## amorphous indium zinc oxide with an atomic In:Zn ratio of 2:1, O atom (of a hydroxyl; neighbours In at 2.23 Å (which has 5 O), In at 2.25 Å (5 O), In at 2.29 Å (6 O); H at 0.993 Å; 0.99 Å from the defect) at interstitial H (charge +1; as a hydroxyl; nearest metals Zn at 2.3 Å, In at 2.6 Å, In at 2.7 Å, In at 2.8 Å and In at 3.0 Å)
LAK with a full core hole on r2SCAN geometries results
remark: such values missed their lab check; a learned potential made the glass
defect-induced shift of the same atom's O K-edge onset: 2.11 eV
defect-induced shift of the same atom's O K-edge absorption centroid: 1.19 eV

## 4H-silicon carbide [#186], pair made of a substitutional F impurity at the C site and a substitutional Sc impurity at the Si site, 4H polytype, charge -1, spin 1/2, on the hexagonal site of Si and the quasi-cubic site of C, about Cs symmetry, nucleus: Sc with 1 F at 2.02 Å and 3 C at 2.13 to 2.17 Å, part of the defect and with the most spin
r2SCAN on HSE06 geometries results
remark: not checked against measurements
eQV_zz/h at the ⁴⁵Sc nucleus: 10.9 MHz

## HCN–H bond-breaking step CHNH* → HCN* + H* on Al-terminated D023-ZrAl3(110)
harmonic transition-state theory on rev-vdW-DF2 results
remark: this method missed its lab check on barriers
log10 of the forward rate coefficient in s⁻¹ at 200 °C: 2.2
log10 of the forward rate coefficient in s⁻¹ at 300 °C: 4.2
log10 of the forward rate coefficient in s⁻¹ at 400 °C: 5.6
log10(k_rev/s⁻¹) at 300 °C, per site at unit coverages: 3.6

## dissociation of adsorbed TiBr4 into adsorbed TiBr3 and Br on the Si-terminated C54-TiSi2(111) surface precovered with 3.7 N(CH3)2/nm², 1.36 nm² cell
harmonic transition-state theory on rev-vdW-DF2 results
remark: this method missed its lab check on clean surfaces' barriers; an adsorbed state may be short-lived; the surface itself rearranges; the layer rearranges into a higher form than its reference, and a lower one may exist; the barrier may be far too high, as the top wasn't joined to the reactant; no saddle, as the path falls straight to the products; may be too fast, as any rise to the separated fragments isn't counted
log10 of the forward rate coefficient in s⁻¹ at 200 °C: -1.6
log10 of the forward rate coefficient in s⁻¹ at 300 °C: 0.7
log10 of the forward rate coefficient in s⁻¹ at 400 °C: 2.3

## Mg3CdTe4 [P-43m], Pd on Cd's site, an ordered alloy
r2SCAN+rVV10 results
nearest-neighbor Pd-Te distance (charge state -1): 2.70 angstrom
Pd off-site displacement, q = -1: 0.01 angstrom

## rutile tin dioxide [#136], substitutional Pt impurity at the Sn site, net spin 1 μB at charge +1 and 0 μB at charge 0
DD-r2SCAN results
trap level Et − Ev (+1/0): 1.24 eV
donor ionization energy (+1/0): 2.75 eV

## bare Si0.5Ge0.5(100), with buckled dimers (p(2×2)), one impact of a neutral 15 eV Ar atom, incident along the normal, on a line that passes 0.80 Å from Ge at the top and 1.81 Å from Ge 1.5 Å below the top, slab at 0 K, depths below the host's highest atom, negative above it
r2SCAN molecular dynamics results
remark: one trajectory, not a mean
slab KE at t = 1.3 fs: 0.00 eV
slab KE at t = 8.9 fs: 0.00 eV
slab KE at t = 16.7 fs: 0.01 eV
slab KE at t = 24.8 fs: 0.15 eV
slab KE at t = 34.8 fs: 2.96 eV
slab KE at t = 37.2 fs: 4.49 eV

## the reaction Rh(EtCp)(chd)* + O* → Rh(EtCp)* + cyclo[CH(O)CHCH2CH2CHCH]* on Rh(100), chd: 1,3-cyclohexadiene
harmonic transition-state theory on r2SCAN+rVV10//rev-vdW-DF2 results
remark: the same calculation in rev-vdW-DF2 missed its lab check on barriers; the path may rise further; only an estimate, as no saddle converged
200 °C forward rate constant per site at unit coverages, log10(k/s⁻¹): 7.8
300 °C forward rate constant per site at unit coverages, log10(k/s⁻¹): 8.6
400 °C forward rate constant per site at unit coverages, log10(k/s⁻¹): 9.2
log10(k_rev/s⁻¹) at 300 °C, per site at unit coverages: -8.2

## In-Ga-Zn oxide (amorphous, 1:2:1 metal atomic ratio), O atom (bonded to 1 In, 1 Ga and 2 Zn at 1.88 to 2.32 Å) (the higher in coupling of 2 such), defect-free, quenched sample 5
LAK on r2SCAN geometries results
remark: such values missed their lab check; a learned potential made the glass
¹⁷O C_Q: -1.89 MHz

## TS3 of aqueous Si-Ge bond cleavage in SiH(GeH3)2-GeH3 (a SiGe cluster model) by HF2⁻ with NH4⁺, 3 further explicit waters, etchant at 1 mol/L, its parts already together, associative path; at this point: H transfer
B3LYP-D4/C-PCM results
Si(central)–Ge(leaving) bond length: 4.057 angstrom
unsigned wavenumber of the imaginary mode: 873 1/cm

## Cl on O's site in amorphous Ga-Zn oxide (Ga:Zn = 2:1)
HISS results
remark: a learned potential made the glass; not checked against measurements; some of its traps are shallow in r2SCAN, and may ionise in a larger cell
SD of the (+1/-1) CTL over sites: 0.41 eV

## the gas-phase silylation CoCl2 + SiHCl3 → Co(SiCl3)Cl + HCl
transition-state theory with Eckart tunneling on CCSD(T)//ωB97X-D3(BJ) results
remark: not checked against measurements; its basis overbinds saddles with such heavy atoms, so the barrier is probably too low
log₁₀ of the rate coefficient in cm³ molecule⁻¹ s⁻¹ at 100 °C in the high-pressure limit: -31.9
log₁₀ of the rate coefficient in cm³ molecule⁻¹ s⁻¹ at 200 °C in the high-pressure limit: -27.9
log₁₀ of the rate coefficient in cm³ molecule⁻¹ s⁻¹ at 300 °C in the high-pressure limit: -25.3
log₁₀ of the rate coefficient in cm³ molecule⁻¹ s⁻¹ at 400 °C in the high-pressure limit: -23.4